Computed values

initially bare Ge(100), with buckled dimers (p(2×2)), after adsorbing 1.6 HBr per nm² (1.28 nm² cell) was studied in HSE06//r2SCAN+rVV10 (remark: r2SCAN+rVV10 missed its lab check on level shifts), where its highest occupied level of the slab's upper half (relative to vacuum) equals -5.61 eV and its lowest unoccupied level of the slab's upper half (relative to vacuum) equals -4.51 eV.